{"formula": "reactant complex (RC) for HfI₄ + SiH(NH₂)₃ → HfHI₃ + SiI(NH₂)₃ in the gas phase", "case": "singlet; second reactant: a molecular model of a hydride on nitride; surface modeled: silicon nitride", "xc": "PBE0-D3(BJ)//ωB97X-D3(BJ)", "remark": "not checked against measurements", "ΔH(298 K) relative to separated reactants [kJ/mol]": -94.5}
{"formula": "reactant-side complex in the gas-phase protolytic ligand exchange ScCl₃ + (CH₃)₂NNH₂ → Sc(CH₃N(CH₃)NH)Cl₂ + HCl", "case": "singlet", "xc": "ωB97M-V//ωB97X-D3(BJ)", "remark": "not checked against measurements", "ΔH(298 K) relative to separated reactants [kJ/mol]": -179.5}
{"formula": "intermediate of the gas-phase oxidative addition MoCp(CO)(NO) + H2 → MoH2Cp(CO)(NO)", "case": "singlet, with both the old and the new bonds", "xc": "PBE0-D3(BJ)//ωB97X-D3(BJ) (ωB97X-V for some structures)", "remark": "not checked against measurements", "ΔH(298 K) relative to separated reactants [kJ/mol]": -119.2}
{"formula": "intermediate species in the vapor-phase ligand exchange of RhCl(PF₃)₂ with AlI₃ producing RhI(PF₃)₂ and AlClI₂", "case": "singlet, with both the old and the new bonds", "xc": "PBE0-D3(BJ)//ωB97X-D3(BJ)", "remark": "not checked against measurements", "ΔH(298 K) relative to separated reactants [kJ/mol]": -202.6}